GaAs [F4̄3m, no. 216], As-site Se at the As core of the 90° Lomer dislocation, Burgers vector 1/2⟨110⟩, line along ⟨110⟩, glide plane (001), core structure: 5/7 ring, one defect per 16.0 Å of line
functional: r2SCAN
remark: this method missed its lab check in Si; may be much too strong, as the cell's other dislocations add to the shear; includes the potential of a charged line, which depends on the cell; the crystal between the cell's cores is strongly sheared
defect–dislocation binding energy at EF = EV + 0.24 eV, positive for attraction: 0.04 eV
defect–dislocation binding energy at EF = EV + 0.37 eV, positive for attraction: 0.04 eV

Si [Fd3̄m, no. 227], interstitial C at the Frank partial of vacancy type, Burgers vector 1/3⟨111⟩, line along ⟨110⟩, fault plane (111), core structure: 5/7 ring, with every atom fourfold, one defect per 15.4 Å of line
functional: r2SCAN
remark: this method missed its lab check
binding energy to the dislocation in charge state 0 (positive = attractive): 2.58 eV

SiC [P6₃mc, no. 186], substitutional P on the C site at the Si core of the basal 90° Shockley partial dislocation, 4H polytype, Burgers vector 1/3⟨1-100⟩, line along ⟨11-20⟩, glide plane (0001), core structure: glide set, with the single-period reconstruction, one defect per 12.3 Å of line
functional: HSE06 on r²SCAN geometries
remark: the same calculation in r2SCAN missed its lab check in Si
defect–dislocation binding energy at EF = EV + 0.76 eV, positive for attraction: 1.63 eV
defect–dislocation binding energy at EF = EV + 2.61 eV, positive for attraction: 1.63 eV